Calculated properties

M-phase (P21/c) HfO2 (110) film with 8 layers of metal ions and vacuum on both sides, 3 substitutional (NH)_O per 38 Å² of each surface; LDA on r²SCAN+rVV10 geometries (remark: not checked against measurements; sensitive to the arrangement of H); abs(E_vac(top face) − E_vac(bottom face)): 0.00 eV